Calculated properties

KRbSn2O3 (R-3m) / MACE-MPA-0 (machine-learned potential) / mean atomic volume: 23.8 Å³ per atom
VFe$_{2}$S$_{4}$ (vanadium iron sulfide) (Cm, No. 8) / BEEF-vdW (remark: doubtful: the cells may be in different spin or electronic states, so their differences needn't come from the stated change) / electronic density of states near the Fermi level (within about 0.2 eV): 0.643 states/eV per atom
C$_{10}$H$_{10}$F$_{6}$IN$_{2}$P (C2/m, No. 12), biaxial ε$_{∥}$ = -1%, (100) plane / r2SCAN+D4 (remark: doubtful) / direction-averaged hole mass m$_{h}$ (harmonic mean): 1.709 m_e
Co$_{3}$PtNi$_{2}$ intermetallic (P2/m, No. 10) / DFT (LDA) (remark: doubtful: it includes the strain energy of another functional's geometry) / ΔE$_{f}$: 0.04 eV per atom
La3CuSiSe7 (P63) / N12 / direction-averaged hole mass m$_{h}$ (harmonic mean): 0.859 m_e
La$_{2}$Zn$_{3}$In$_{5}$ intermetallic (C2, No. 5) / MACE-MPA-0 (machine-learned potential) / mean atomic volume: 24.6 Å³ per atom
ZrTi3Co2Ge2 (Pm) / DFT (PBEsol) (remark: doubtful: two programs disagree under PBEsol) / extinction coefficient at 589 nm: 3.486
Fe$_{5}$Pt$_{4}$Ni intermetallic (Pmmm, No. 47), biaxial ε$_{∥}$ = +3.6%, (001) plane / MACE-MPA-0 (machine-learned potential) / E$_{strained}$ − E$_{unstrained}$: 36.94 meV/atom / mean in-plane stress (negative in compression): 11.94 GPa